Calculated properties

NiAu2Zn2, (001) film, about 11 Å thick (on the ordered crystal's own axes) by MS-B86bl => work function 4.31 eV
TiNiCu$_2$, (001) thin film, ~10 Å slab cut parallel to the {001} planes of the tetragonal parent structure by DFT-r2SCAN => work function 4.73 eV
ordered W$_{0.8}$Mo$_{0.2}$ (100) [I4/m, No. 87], thickness t = 3.5 Å by DFT-HSE06 => work function 4.37 eV
IrCoNiAl3 [Amm2], (010) surface, 4.1 Å film by DFT-PBEsol => work function 4.87 eV
SnBiSe [P3m1, No. 156], two-dimensional structure, 1 layer thick by SCAN (remark: doubtful) => work function 3.44 eV
LaSc$_5$Rh$_4$ (110) [P4/mmm, No. 123], thickness t = 9.1 Å by DFT-HSE06 => work function 3.65 eV
ScAgAs$_2$, (101) thin film, approximately 11 Å thick, indexed in the unit cell of the ordered structure by DFT-r2SCAN => work function 3.47 eV
NbV$_3$Te$_8$ [R-3m, No. 166], two-dimensional structure, N = 2 layers by rVV10 (remark: doubtful: the cells may differ in a second way, such as a distortion that only some of them made, so their differences needn't come from the stated change) => work function 4.93 eV
CaIr$_2$Zn$_4$ (101) [I4/mmm, No. 139], thickness t = 8.2 Å by r2SCAN+SOC => work function 4.75 eV
BaPdAlSi2 [I-4m2], (100) surface, 6.4 Å film by r2SCAN+rVV10 => work function 3.70 eV
SrAgP (11-20) [P6$_3$/mmc, No. 194], thickness t = 6.5 Å by DFT (LDA) => work function 3.96 eV
TiRh5Zn2 [I4/mmm], (100) surface, 9.8 Å film by DFT-PBEsol => work function 4.88 eV
Nb$_5$VW$_4$ (101) [P4/mmm, No. 123], thickness t = 9.4 Å by DFT-r2SCAN => work function 3.82 eV
HfNb2Sb [Cmcm], (001) surface, 3.6 Å film by HISS => work function 3.54 eV
PdZnIn$_4$ (101) [P4/mmm, No. 123], thickness t = 14.8 Å by DFT-HSE06 => work function 4.02 eV
Zr$_2$Ta$_2$Rh (110) [I4/mmm, No. 139], thickness t = 7.0 Å by DFT-r2SCAN => work function 4.20 eV
MgSc2Fe [P4/mmm], (110) surface, 6.6 Å film by DFT (LDA) => work function 3.82 eV
Hf$_6$Sn$_2$Ge, (10-10) thin film, about 13 Å thick, orientation given in the ordered crystal's axes, with lead in place of the outermost tin by HISS => work function 3.99 eV
YAg2Al [Fm-3m], (110) surface, 4.8 Å film by DFT-r2SCAN => work function 3.44 eV
Mg$_3$Pd$_2$In (110) [P4/mmm, No. 123], thickness t = 4.4 Å by HISS => work function 3.94 eV
Pd$_6$Cu$_5$Ge (010) [Cmmm, No. 65], thickness t = 6.3 Å by DFT-PBEsol => work function 4.94 eV
HfAuAl (11-20) [P6$_3$/mmc, No. 194], thickness t = 4.4 Å by DFT (LDA) => work function 4.42 eV
B11 TiAu (100) [P4/nmm, No. 129], thickness t = 5.0 Å by r2SCAN+SOC => work function 3.88 eV
CrAl$_2$, (001) thin film, approx. thickness 12 Å, Ga instead of the outermost Al by DFT-HSE06 (remark: doubtful) => work function 4.56 eV